| Formula | Symmetry | Method | Average band velocity magnitude at EF [10⁵ m/s] |
|---|---|---|---|
| PdAg | Pm-3m | rSCAN | 5.576 |